Calculated properties

1. (1 1 1) cubic NdPt2 surface (space group Fd-3m), terminated by a half layer of Nd over Pt: r2SCAN work function 3.68 eV